Calculated properties

Pb adatom on Ag(111)
functional: RPBE
remark: the same calculation in r2SCAN+rVV10 missed its lab check on barriers
adatom migration barrier for hopping in the most favourable direction: 0.034 eV

N diffusion along the coincidence interface of Rh(111) with N-terminated wurtzite AlN(000-1), periodic interface cell with 4:3 surface cells, 30° between the lattices, AlN strain -0.1% × -0.1%
functional: r2SCAN
remark: this method missed its lab check; an idealized interface
relative energy of substitutional N, referenced to the most stable N state there: 0.00 eV
interstitial N energy relative to the most stable N site there: 0.24 eV

SnO2 (P42/mnm) with Se on 1.04% of the O sites (5.7×10²⁰ cm⁻³), periodic array of neutral dopants, at the undoped r2SCAN lattice, a competing form, site symmetry mm2
functional: r2SCAN
remark: not checked against measurements
energy relative to the preferred form with site symmetry m: 0.18 eV
mean Se nearest-neighbour bond length: 2.373 Å
minimum nearest-neighbour distance of Se: 2.344 Å
longest bond length around Se: 2.387 Å
displacement of the Se atom from its ideal lattice site: 0.09 Å

gaseous SeCl(OSiMe3)⁺, doublet, cation of: chloro(trimethylsiloxo)selenium
functional: ωB97X-D3(BJ)
Hirshfeld partial charge on selenium: 0.65 e
Hirshfeld partial charge on chlorine: 0.10 e
q_Hirshfeld(OSiMe3): 0.25 e
Hirshfeld ρs(Se): 0.64
Hirshfeld ρs(Cl): 0.12
trimethylsiloxo-ligand Hirshfeld spin population: 0.24

the second transition state in the aqueous cleavage of the Si-N bond of SiF3-NHSi(OH)3 (a cluster model of silicon nitride) by F⁻, 3 further explicit waters, etchant at 1 mol/L, associative path; at this point: Si-O forms
functional: B3LYP-D4/C-PCM
Si-N bond distance (bond to the leaving group): 1.776 Å
magnitude of the imaginary vibrational frequency: 89 cm-1
silicon–oxygen separation along the forming bond: 2.580 Å
angle between the incoming and leaving groups at the reaction center: 82 deg

low-density amorphous structure of InGaZnO4 at 5.53 grams per cubic centimetre, O atom (bonded to 2 Ga and 1 Zn; to 1 Ga and 3 Zn without the defect; 2.83 Å from the defect) at interstitial H (charge -1; as H on metal; nearest metals Ga at 1.5 Å, Ga at 2.7 Å, Ga at 2.8 Å, Ga at 3.2 Å and Zn at 3.3 Å)
functional: LAK on r2SCAN geometries
remark: such values missed their lab check; a learned potential made the glass; usually not the lowest form at this charge; includes a lasting rearrangement of the glass
¹⁷O NMR quadrupolar coupling parameter C_Q: 2.88 MHz

amorphous phase of In-Ga-Zn-O with 2:1:3 cation stoichiometry, In atom (bonded to 5 O and 1 H; to 5 O without the defect; 1.85 Å from the defect) at interstitial H (charge -1; as H on metal; nearest metals Zn at 1.6 Å, In at 1.9 Å, In at 3.1 Å, In at 3.3 Å and Zn at 3.5 Å)
functional: HSE06 on r2SCAN geometries
remark: such values missed their lab check, which had only other elements; a learned potential made the glass; usually not the lowest form at this charge
quadrupole coupling constant C_Q of ¹¹⁵In: -200 MHz

rutile (titanium dioxide), Pd(Ti) defect, charge -1, spin 1/2, about D2h symmetry, nucleus: Pd with 6 O at 2.02 to 2.11 Å, part of the defect and with the most spin
functional: DD-PBE0 on HSE06 geometries
remark: transition-metal guests' couplings missed their lab check; the orbital term is left out, and may be large
anisotropic hyperfine parameter b for ¹⁰⁵Pd (A∥ = a + 2b): -34.9 MHz